Computed values

formula & space group & method & cell volume per atom [Å3/atom] \\
\hline
Y$_{2}$RhZn$_{16}$ & R3m, no. 160 & r²SCAN & 15 \\
CuCoV2O7 & P1 & r²SCAN+U & 12 \\